β-Si₃N₄(0001) surface with 6.0 NH₂/nm² and 6.0 NH/nm², reaction N-H* + N-Sn(NMe2)3* → (N)2Sn(NMe2)2* + HNMe2 (later ligand exchange; following N-H* + Sn(NMe2)4 → N-Sn(NMe2)3* + HNMe2; the grafted Sn is bonded to one NH of the surface), calculated in a cell of 1.50 square nanometers by r2SCAN+rVV10 (remark: may be largely strain) => ZPE correction to the reaction energy, to the separated products -0.02 eV